Formula  Case  Functional  Remark  Adsorption energy E$_{ads}$ (negative = bound) [eV]
BH$_3$(ads) on Ru(0001) at a preadsorbed hfac coverage of 1.3 nm⁻²  1.59 nm² cell, hfac: hexafluoroacetylacetonate  r2SCAN+rVV10//rev-vdW-DF2  the same calculation in rev-vdW-DF2 missed its lab check on clean surfaces  -3.39
AlCl3 on CO-covered, Al-terminated RuAl(100) (CO coverage 11.2 nm⁻²)  in-plane cell area 1.07 nm²  RPBE//rev-vdW-DF2  the same calculation in rev-vdW-DF2 missed its lab check on clean surfaces; it may split as it lands  0.15